{"compound": "orthorhombic TaVWSi6 (tantalum vanadium tungsten silicide)", "space_group": "Fmm2, orthorhombic", "system": "(010)-oriented surface, 11.9 Å film", "method": "r2SCAN+D3(BJ)-ATM", "density of states within about 0.2 eV of the Fermi energy [states/eV per atom]": 0.476}
{"compound": "tetragonal CaPdAgSi2 (calcium palladium silver silicide)", "space_group": "I-4m2, tetragonal", "system": "(100)-oriented surface, 4.2 Å film", "method": "rMS-RPBEl", "remark": "doubtful", "density of states within about 0.2 eV of the Fermi energy [states/eV per atom]": 0.400}
{"compound": "orthorhombic In2AlSb3 (indium aluminum antimonide)", "space_group": "Pmmn, orthorhombic", "system": "(001)-oriented surface, 10.5 Å film", "method": "HISS", "density of states within about 0.2 eV of the Fermi energy [states/eV per atom]": 0.302}
{"compound": "rhombohedral Sc5C (scandium carbide)", "space_group": "R-3m, rhombohedral", "system": "(11-20)-oriented surface, 4.9 Å film", "method": "DFT (r2SCAN)", "density of states within about 0.2 eV of the Fermi energy [states/eV per atom]": 1.544}
{"compound": "monoclinic Zr-Ti-Ir compound ZrTi4Ir (100)", "space_group": "C2/m, monoclinic", "system": "16.1 Å film", "method": "DFT (r2SCAN)", "density of states within about 0.2 eV of the Fermi energy [states/eV per atom]": 1.061}
{"compound": "Zr2AuZn", "space_group": "P4/mmm", "method": "r2SCAN+SOC", "density of states within about 0.2 eV of the Fermi energy [states/eV per atom]": 0.932, "⟨vF⟩ [10⁵ m/s]": 3.597}
{"compound": "Zr-Nb-Bi compound Zr3NbBi", "system": "(001) thin film, about 11 Å thick (on the ordered crystal's own axes)", "method": "rMS-RPBEl", "density of states within about 0.2 eV of the Fermi energy [states/eV per atom]": 1.266}
{"compound": "trigonal Ta2NbC3 (tantalum niobium carbide)", "space_group": "P-3m1, trigonal", "system": "(10-10)-oriented surface, 5.4 Å film", "method": "DFT (PBEsol)", "density of states within about 0.2 eV of the Fermi energy [states/eV per atom]": 0.407}
{"compound": "rhombohedral Ag-Cu compound Ag8Cu (0001)", "space_group": "R-3, rhombohedral", "system": "13.8 Å film", "method": "hybrid DFT (HSE06)", "density of states within about 0.2 eV of the Fermi energy [states/eV per atom]": 0.279}
{"compound": "Rh4CuAl5", "space_group": "P4/mmm", "system": "(110) surface, 8.4 Å film", "method": "DFT (PBEsol)", "density of states within about 0.2 eV of the Fermi energy [states/eV per atom]": 0.437}
{"compound": "orthorhombic Mo-Pt-Pd compound MoPtPd (010)", "space_group": "Imm2, orthorhombic", "system": "9.8 Å film", "method": "DFT (PBEsol)", "density of states within about 0.2 eV of the Fermi energy [states/eV per atom]": 0.970}
{"compound": "orthorhombic AlPdPt2Ti3Zn2 (010)", "space_group": "Amm2, orthorhombic", "system": "19.3 Å film", "method": "HISS", "density of states within about 0.2 eV of the Fermi energy [states/eV per atom]": 0.426}
{"compound": "CaPdCuGa2", "space_group": "I-4m2", "system": "(100) surface, 4.2 Å film", "method": "DFT (PBEsol)", "density of states within about 0.2 eV of the Fermi energy [states/eV per atom]": 0.551}
{"compound": "orthorhombic Ca-Pt-Al compound CaPtAl (100)", "space_group": "Pnma, orthorhombic", "system": "3.5 Å film", "method": "WC", "remark": "doubtful", "density of states within about 0.2 eV of the Fermi energy [states/eV per atom]": 0.502}
{"compound": "tetragonal Ti-In compound Ti8In (100)", "space_group": "I4/mmm, tetragonal", "system": "17.7 Å film", "method": "hybrid DFT (HSE06)", "density of states within about 0.2 eV of the Fermi energy [states/eV per atom]": 0.817}
{"compound": "V-Pd compound VPd", "system": "(001) thin film, about 12 Å thick, with Ni for the outermost Pd", "method": "DFT (r2SCAN)", "density of states within about 0.2 eV of the Fermi energy [states/eV per atom]": 1.244}
{"compound": "Mo2GaC (molybdenum gallium carbide)", "system": "(10-10) thin film, about 8 Å thick", "method": "HISS", "density of states within about 0.2 eV of the Fermi energy [states/eV per atom]": 0.502}
{"compound": "Hf2Co6B", "space_group": "Fm-3m", "system": "(111) surface, 17.2 Å film", "method": "DFT (r2SCAN)", "density of states within about 0.2 eV of the Fermi energy [states/eV per atom]": 0.446, "electron spin polarization in an energy window around EF [%]": -54.07, "maximum local spin moment [μB]": 1.303}
{"compound": "hexagonal Sc-Au-In compound ScAuIn (11-20)", "space_group": "P-6m2, hexagonal", "system": "9.3 Å film", "method": "HISS", "density of states within about 0.2 eV of the Fermi energy [states/eV per atom]": 0.611}
{"compound": "tetragonal La-Ag-Al compound LaAg3Al (100)", "space_group": "I4mm, tetragonal", "system": "6.4 Å film", "method": "DFT (r2SCAN)", "remark": "doubtful", "density of states within about 0.2 eV of the Fermi energy [states/eV per atom]": 0.704}
{"compound": "tetragonal Zr-Ti-Sn compound ZrTiSn (101)", "space_group": "P4/nmm, tetragonal", "system": "10.6 Å film", "method": "r2SCAN+SOC", "density of states within about 0.2 eV of the Fermi energy [states/eV per atom]": 1.173}
{"compound": "orthorhombic Ba-Pd-Al compound BaPd2Al (010)", "space_group": "Pmmn, orthorhombic", "system": "10.4 Å film", "method": "v2-sregTM", "density of states within about 0.2 eV of the Fermi energy [states/eV per atom]": 0.527}
{"compound": "Ta-Nb-W-Mo compound TaNbWMo", "system": "(110) thin film, about 9 Å thick, with Ru for the outermost Mo", "method": "WC", "density of states within about 0.2 eV of the Fermi energy [states/eV per atom]": 0.805}
{"compound": "orthorhombic Sc-Ti-In compound Sc5TiIn6 (001)", "space_group": "Immm, orthorhombic", "system": "19.9 Å film", "method": "DFT (PBEsol)", "density of states within about 0.2 eV of the Fermi energy [states/eV per atom]": 0.829, "electron spin polarization in an energy window around EF [%]": 15.26, "maximum local spin moment [μB]": 1.149}